DFT results

According to r2SCAN+rVV10, RbSrBiBr6 [P-31c] has a ΔE(VB1–VB2) of 0.00 eV.

At the r2SCAN+rVV10 level, BaMn4Se8 [R-3m] (remark: metallic, and in good metals electrons carry most of the heat) shows a B/G of 3.07, a longitudinal wave speed cL of 2.97 km/s, a transverse elastic wave velocity vt of 1.42 km/s, an average sound speed v_avg of 1.59 km/s, a Debye temperature TD of 158 K and a lower limit of lattice thermal conductivity of 0.36 W/m·K.

According to r2SCAN+rVV10, C17H16ClNO [P21] has a Vzz at the O nucleus of -14.6 ×10²¹ V/m², an O-site field-gradient asymmetry parameter of 0.39, a magnitude of CQ(O) of 9.02 MHz, a highest NQR transition frequency for O of 2.63 MHz, a Vzz at the N nucleus of -7.26 ×10²¹ V/m² and a N-site field-gradient asymmetry parameter of 0.28.

According to r2SCAN+rVV10 shifted to the HSE06 gap, HgTeI [C2/m] has a refractive index nb at 589 nm of 3.25, a n(589 nm) at 38° from the a axis of 3.11 and a RI at 589 nm (45° from the c axis) of 3.93.

At the r2SCAN+rVV10 shifted to the HSE06 gap level, indium sesquiselenide [I41/amd] shows a calculated energy difference ΔE (absorption onset minus band gap) of 0.53 eV, an E_onset (direct absorption, α = 10/μm) of 2.44 eV, a direct-transition absorption coefficient α(589 nm) of 6.2 per μm and an ideal solar cell efficiency for a 0.5 μm thick absorber with direct absorption only of 20.9 %.

According to DFT-r2SCAN, In2GeF6 [P-3m1] has a me* of 0.52 m_e.

At the r2SCAN+rVV10 level, RuSiON5H12F7 [Pc] shows a N–H nearest-neighbor distance of 1.02 angstrom, an O–N nearest-neighbor distance of 1.15 angstrom, a Si–F nearest-neighbor distance of 1.68 angstrom, a Ru–N nearest-neighbor distance of 1.72 angstrom and a Ru–F nearest-neighbor distance of 1.94 angstrom.

At the r2SCAN shifted to the HSE06 gap level, HP-potassium triborate shows an E_onset (direct absorption, α = 1/μm) of 8.42 eV, a calculated energy difference ΔE (absorption onset minus band gap) of 0.76 eV, an E_onset (direct absorption, α = 10/μm) of 9.12 eV, a direct-transition absorption coefficient α(589 nm) of 0.00 per μm and an ideal solar cell efficiency for a 0.5 μm thick absorber with direct absorption only of 0.0 %.

According to DFT-r2SCAN, Ca8PtIn2 [C2/m] has a formation energy of -0.5 eV atom⁻¹.

At the DFT-r2SCAN level, RbCuMgF6 [Imma] shows a formation energy of -2.8 eV atom⁻¹.

According to DFT-r2SCAN, BaNiCuAs2 [I-4m2] has a Ba 5p PDOS per atom integrated over occupied states of 6.0, a normalized first moment of the occupied Ba 5p projected density of states about EF of -13.66 eV, a Ni 3d PDOS per atom integrated over occupied states of 8.9, a normalized first moment of the occupied Ni 3d projected density of states about EF of -1.92 eV, a Cu 3d PDOS per atom integrated over occupied states of 9.7 and a normalized first moment of the occupied Cu 3d projected density of states about EF of -3.39 eV.

At the DFT-r2SCAN level, Ag12ZnAl3 [P4/mmm] shows a volume per atom of 17 Å^3/atom.